Compound	Symmetry	Case	Theory	Remark	Result
calcium tantalum nitride (Ca₃TaN₃)	Cmcm	(0 0 1) surface plane, 12.7 Å slab	vdW-DF-cx	doubtful: it includes the strain energy of another functional's geometry	surface energy σ 0.97 J m⁻²
LaGeI	P3̄m1	Geᵢ⁰ defect, supercell size: 24 atoms	r2SCAN-L	-	N(E) within ~0.4 eV of EF 0.271 states/eV per atom
Fe-Co-Pt-Ni compound Fe₄Co₄PtNi	Amm2	-	PET-OMat-S (machine-learned potential)	without LO-TO splitting	highest optical phonon frequency at Γ 280 cm⁻¹
rubidium zinc telluride (Rb₂ZnTe₂)	Ibam	Se_Te defect, 1/12 substitution	HSE	-	substitutional energy -0.30 eV